## a single Ag adatom on Cu(111) under 1.5% of biaxial tension
transition-state theory on RPBE with r2SCAN+rVV10's prefactor results
remark: not checked against measurements; only a scale, as the barrier is under 3 kT
rate per path of hopping in the easiest direction (25 °C): 2.6e+11 s⁻¹
rate per path of hopping in the easiest direction (100 °C): 3.5e+11 s⁻¹
rate per path of hopping in the easiest direction (250 °C): 5.1e+11 s⁻¹
rate per path of hopping in the easiest direction (400 °C): 6.3e+11 s⁻¹

## lone copper atom on platinum (111) carrying 25% of a monolayer of sulfur
transition-state theory on PBEsol with r2SCAN+rVV10's prefactor results
remark: not checked against measurements; the added element's arrangement is assumed
rate per path of hopping in the easiest direction (25 °C): 8.2e+06 s⁻¹
rate per path of hopping in the easiest direction (100 °C): 1.1e+08 s⁻¹
rate per path of hopping in the easiest direction (250 °C): 1.9e+09 s⁻¹
rate per path of hopping in the easiest direction (400 °C): 9.6e+09 s⁻¹